Formula, Symmetry, Method, Bulk modulus [GPa], observed
Ca4TeSe3, R3m, r2SCAN+rVV10, 34, -
LiSc3Ru2, "P-3m1, no. 164", r2SCAN, 105, -
MnTaO4, "P-1, no. 2", r2SCAN+U, 177, -
Zn2In2O5, R3m, r2SCAN, 154, -
hematite (Fe2O3), -, r2SCAN+U, 215, "bulk modulus = 206.6 GPa (hematite, 298 K, adiabatic)"
Bi3AsSe3, "R3m, no. 160", r2SCAN, 30, -
GeSe2, C2/c, r2SCAN+rVV10, 16, -
Y5Si2Sb2, "Cmce, no. 64", r2SCAN, 63, -
Li2GeS3, "Cmc2_1, no. 36", r2SCAN, 37, -
Li4Ni3Mn(PO4)4, Pm, r2SCAN+U, 105, -
Th2N2Se, "P-3m1, no. 164", r2SCAN, 123, -
Ba2SmSbO6, Fm-3m, r2SCAN+rVV10, 145, -
KGdTe2, "R-3m, no. 166", r2SCAN, 29, -
CoIn2Si2, "C2/m, no. 12", r2SCAN, 90, -
GeSiTe3, "P-31m, no. 162", r2SCAN, 23, -
Rb2Sb4S7, P-1, r2SCAN+rVV10, 18, -